Computed values

crystal & space group & method & result & measured \\
\hline
rhombohedral BiTl$_2$Na$_5$ & R3m & r²SCAN & density ρ 5.57 g/cm³; E$_{compound}$ − E$_{competing}$ phases 49 meV/atom; E$_{coh}$ 1.77 eV atom⁻¹; density of states at the Fermi level 0.18 per eV per atom & - \\
Ag3F8 & P-1 & r²SCAN & density ρ 4.75 g/cm³; E$_{compound}$ − E$_{competing}$ phases 11 meV/atom; E$_{coh}$ 2.63 eV atom⁻¹ & - \\
orthorhombic CrK$_2$H$_2$O & Immm & r²SCAN & density ρ 2.44 g/cm³; E$_{coh}$ 2.89 eV atom⁻¹ & - \\
Cs3Fe2Cl9 & P-3m1 & r2SCAN+U+rVV10 & density ρ 3.58 g/cm³ & - \\
orthorhombic Ti$_2$GdCaO$_6$ & Pmn2$_1$ & r²SCAN & density ρ 5.67 g/cm³; E$_{compound}$ − E$_{competing}$ phases -4 meV/atom; E$_{coh}$ 6.74 eV atom⁻¹; density of states at the Fermi level 0.24 per eV per atom & - \\
marcasite-type RuP$_2$ & - & r²SCAN & density ρ 6.19 g/cm³; E$_{compound}$ − E$_{competing}$ phases -76 meV/atom; E$_{coh}$ 5.05 eV atom⁻¹ & density 6.256 g/cm³ (loellingite, 298 K) \\
monoclinic Cu$_3$KSi$_4$O$_{12}$ & C2/m & r²SCAN & density ρ 3.74 g/cm³; E$_{coh}$ 5.45 eV atom⁻¹; density of states at the Fermi level 0.206 per eV per atom & - \\
orthorhombic AlNi$_4$Mn & Cmcm & GGA-PBE & density ρ 7.59 g/cm³; E$_{compound}$ − E$_{competing}$ phases 31 meV/atom; E$_{coh}$ 4.70 eV atom⁻¹; density of states at the Fermi level 0.64 per eV per atom & - \\
orthorhombic Fe$_4$HfGe$_2$ & Pnnm & r²SCAN & density ρ 9.23 g/cm³; E$_{compound}$ − E$_{competing}$ phases 67 meV/atom; E$_{coh}$ 4.90 eV atom⁻¹; density of states at the Fermi level 0.44 per eV per atom & - \\
monoclinic CoNaGeO$_4$ & P2/m & r²SCAN & density ρ 4.72 g/cm³; E$_{compound}$ − E$_{competing}$ phases 32 meV/atom; E$_{coh}$ 4.72 eV atom⁻¹ & - \\
PdTe2I6 & P-1 & r2SCAN+rVV10 & density ρ 5.33 g/cm³; E$_{compound}$ − E$_{competing}$ phases 21 meV/atom; E$_{coh}$ 2.19 eV atom⁻¹ & - \\
orthorhombic Pb$_2$TlSbO$_4$ & Pmm2 & r2SCAN+rVV10 & density ρ 8.61 g/cm³; E$_{coh}$ 4.08 eV atom⁻¹ & - \\